Crystal & Space group & System & Theory & Remark & Result & measured \\
\hline
ZrWCO & R3m & Hf substituting for Zr, 1 in 7 & DFT-PBE & - & mean density of states in a window of roughly ±0.4 eV centred on E$_{F}$ 0.330 states/eV per atom & - \\
indium monotelluride & R3m, #160 & isolated sheet, 3 monolayers & PBE+D3(BJ) & - & mean NN distance 2.825 Å; vertical height h between the lowest and highest atoms 22.98 Å; mean layer spacing 8.692 Å & - \\
alpha-trimanganese tetraoxide & - & cadmium-on-manganese substitution (site 1 of 2), 1/12 substitution & DFT-PBE & not the ground state & total spin magnetic moment of the cell 47 Bohr magnetons; highest spin magnetic moment among all atomic sites 3.770 Bohr magnetons & - \\
scandium gold germanide (ScAuGe) & P6$_{3}$mc, #186 & neutral germanium-on-gold antisite, 36-atom cell, chemical potentials of the pure elements & PET-OMAD-S (machine-learned potential) & - & formation energy 1.63 eV & - \\
Sc$_{4}$Fe$_{3}$CoRh$_{4}$ intermetallic & P2/m, #10 & - & PET-OMat-S (machine-learned potential) & - & transverse sound velocity v$_{t}$ of the polycrystalline aggregate 2.779 km s⁻¹; θ$_{D}$ from elastic constants 370.7 K & - \\
Cd$_{3}$F$_{2}$Br$_{4}$ & I4/mmm, #139 & (100) surface, d$_{slab}$ = 8.1 Å & DFT-PBE & - & valence band maximum below the vacuum level 7.23 eV & - \\
CdZn$_{2}$SSe$_{2}$ & P3m1, #156 & (11-20) surface, d$_{slab}$ = 4.0 Å & SevenNet-l3i5 (machine-learned potential) & - & surface energy γ 0.27 J/m2 & - \\
zinc telluride & P6$_{4}$22, #181 & (11-20) surface, d$_{slab}$ = 7.8 Å & DFT-PBEsol & - & valence band maximum below the vacuum level 4.39 eV & ZnTe (F-43m): ionisation energy 5.79 eV \\
potassium tantalum niobium oxide (K$_{2}$TaNbO$_{6}$) & Pm, #6 & - & DFT-PBEsol & - & lattice parameter along the a axis 3.978 Å; b-axis length 7.958 Å; length of lattice vector c 4.018 Å & - \\
gallium aluminum phosphide (GaAl$_{2}$P$_{3}$) & P3m1, #156 & (11-20) surface, d$_{slab}$ = 5.8 Å & DFT-PBE & - & surface energy γ 0.90 J/m2 & - \\
Hg$_{2}$SeTe & Pmc2$_{1}$, #26 & (110) surface, d$_{slab}$ = 3.9 Å & PET-MAD-S 1.6 (machine-learned potential) & - & surface energy γ 0.15 J/m2 & - \\
Hf$_{3}$Ta$_{3}$BC$_{5}$ & Cm, #8 & - & DFT-PBEsol & - & formation energy -0.84 eV atom⁻¹ & - \\
ScHf$_{3}$ intermetallic & - & film with its surfaces parallel to the (0001) planes, ~10 Å thick, outermost Hf replaced by Cd & DFT-PBEsol & - & mean density of states in a window of roughly ±0.2 eV centred on E$_{F}$ 0.974 states/eV per atom & - \\
titanium iridium oxide (TiIrO$_{4}$) & Cmmm, #65 & - & DFT (LDA) & - & mean density of states in a window of roughly ±0.4 eV centred on E$_{F}$ 0.346 states/eV per atom & - \\
RhPd$_{2}$ intermetallic & - & film with its surfaces parallel to the (0001) planes, film thickness ~14 Å, {111}-oriented with respect to the parent cubic axes, Ni in place of the outermost Pd & DFT-PBE & - & mean NN distance 2.611 Å; vertical height h between the lowest and highest atoms 10.79 Å; distance from a substituted site to the nearest host atom in the film 2.533 Å & - \\
In$_{2}$PAs & P3m1, #156 & (11-20) surface, d$_{slab}$ = 4.2 Å & revPBE & - & valence band maximum below the vacuum level 5.23 eV & - \\